First-principles data

BEEF-vdW run on BaAu2O4 (I41/a), +2.4% uniaxial strain along [001], other dimensions held finished: energy relative to the unstrained cell = 5.167 meV/atom, uniaxial stress, positive in tension = 4.512 GPa
PBEsol run on Ba2CuO2F (R-3m), +2% biaxial strain in the (0001) plane finished: energy relative to the unstrained cell = 3.757 meV/atom, mean in-plane stress, positive in tension = 1.386 GPa